TiSiC2 (P3m1), at the lattice parameters of ZrSiC2
functional: GLLB-SC
hole mass (harmonic mean over directions): 0.692 m_e

HgZn7SeTe7 (Pm), +1% axial strain in the [001] direction
functional: r2SCAN
hole mass (harmonic mean over directions): 0.267 m_e
energy relative to the unstrained cell: 0.758 meV/atom
uniaxial stress, positive in tension: 0.889 GPa

W2MoO9 (Cmmm), ε_biax = +3.6% in the (001) plane
functional: PBEsol
remark: doubtful: the gap is so narrow that the bands may be inverted
hole mass (harmonic mean over directions): 1.934 m_e

sinoite (Si2N2O), +1.2% axial strain in the [100] direction
functional: LDA
hole mass (harmonic mean over directions): 2.132 m_e
energy relative to the unstrained cell: 1.386 meV/atom
uniaxial stress, positive in tension: 3.308 GPa

GeSnBr2I2 (R3m), +1.2% uniaxial strain along [1-100]
functional: rev-vdW-DF2
remark: doubtful
hole mass (harmonic mean over directions): 2.191 m_e

Mg4CdS5 (R3m)
functional: r2SCAN
hole mass (harmonic mean over directions): 0.662 m_e

ScIn2AlO6 (R3)
functional: BLYP
remark: doubtful
hole mass (harmonic mean over directions): 2.500 m_e

B-Ta2O5 (C2/c)
functional: LDA
hole mass (harmonic mean over directions): 3.889 m_e

rock-salt MgS (Fm-3m)
functional: PBE
hole mass (harmonic mean over directions): 0.501 m_e

Pb2SnO3 (P21/m), -1.2% uniaxial strain along [100]
functional: rev-vdW-DF2
hole mass (harmonic mean over directions): 1.288 m_e
energy relative to the unstrained cell: 0.361 meV/atom
uniaxial stress, positive in tension: -0.236 GPa

YScInN3 (C2/m), pressurized to 16 GPa
functional: PBEsol
hole mass (harmonic mean over directions): 0.536 m_e

GaAl2BN4 (P3m1)
functional: rev-vdW-DF2
hole mass (harmonic mean over directions): 0.515 m_e

InAlO3 (P63/mmc), ε_biax = -0.75% in the (0001) plane
functional: r2SCAN
hole mass (harmonic mean over directions): 1.535 m_e
energy relative to the unstrained cell: 1.604 meV/atom
mean in-plane stress, positive in tension: -2.720 GPa

SnMgO2, 2D slab, strained -2% along both in-plane axes
functional: PBE
remark: doubtful
hole mass (harmonic mean over directions): 1.527 m_e

Zn3SSeTe (P3m1), ε_biax = -3% in the (11-20) plane
functional: PBE
hole mass (harmonic mean over directions): 0.270 m_e
energy relative to the unstrained cell: 14.87 meV/atom
mean in-plane stress, positive in tension: -3.058 GPa

MgCdAl4O8 (F-43m)
functional: PBEsol+D3
remark: doubtful
hole mass (harmonic mean over directions): 1.044 m_e

TlAg3Se2 (C2/m), ε_biax = -2.4% in the (001) plane
functional: LAK
remark: doubtful
hole mass (harmonic mean over directions): 0.429 m_e

Ge5SiN8 (I-4), ε_biax = +1% in the (001) plane
functional: PBEsol
remark: doubtful
hole mass (harmonic mean over directions): 1.432 m_e

Ga3AlAs3Sb (Cm)
functional: PBEsol
hole mass (harmonic mean over directions): 0.082 m_e

Sc2AlIn3N6 (C2/m), applied [100]–[010] shear of +2.25%
functional: LDA
hole mass (harmonic mean over directions): 0.485 m_e
energy relative to the unstrained cell: 2.440 meV/atom
shear stress: 3.134 GPa

MgCd2Se3 (Imm2)
functional: SCAN
hole mass (harmonic mean over directions): 0.385 m_e

BaCaTi2O6 (P4/mmm), +1.5% biaxial strain in the (001) plane
functional: PBEsol
remark: doubtful
hole mass (harmonic mean over directions): 1.148 m_e

ZrCl4 (P2/c), -3% axial strain in the [010] direction
functional: r2SCAN
remark: doubtful
hole mass (harmonic mean over directions): 1.753 m_e

ZnTa2O6 (P42/mnm)
functional: PBE
hole mass (harmonic mean over directions): 1.795 m_e

Ba3Ti2SnO9 (P4/mmm), pressurized to 4 GPa
functional: optB88-vdW
remark: doubtful
hole mass (harmonic mean over directions): 1.199 m_e

CaZn5O6 (P31m)
functional: PBE+D4
hole mass (harmonic mean over directions): 0.706 m_e

CsPbBr2I (Amm2)
functional: PBEsol
hole mass (harmonic mean over directions): 0.127 m_e

Cd3ZnSeTe3 (R3m), pressurized to 1.5 GPa
functional: LDA
hole mass (harmonic mean over directions): 0.163 m_e

SnGeSi2O8 (C2/m)
functional: PBEsol
hole mass (harmonic mean over directions): 1.302 m_e
shear modulus (Hill average): 146.2 GPa
Young's modulus (Hill average): 367.3 GPa
Poisson's ratio (Hill average): 0.256
longitudinal speed of sound in a polycrystal: 8.919 km/s

MgGa2N2 (R-3m)
functional: PBE+D3
hole mass (harmonic mean over directions): 0.298 m_e

Ge2O3H2 (R-3), applied [11-20]–[1-100] shear of +2.25%
functional: rev-vdW-DF2
hole mass (harmonic mean over directions): 2.688 m_e
energy relative to the unstrained cell: 0.177 meV/atom
shear stress: 0.172 GPa

Zn4GeSiO8 (I-4), -1% uniaxial strain along [110]
functional: PBE
remark: doubtful
hole mass (harmonic mean over directions): 3.235 m_e